crystal  symmetry  functional  result
rhombohedral TiVC₂(101̄4) slab  R3̄m  r2SCAN  surface energy 1.52 J/m2
tetragonal SrPd₂Bi₂(103) slab  I4/mmm  PBEsol  vacuum work function 3.80 eV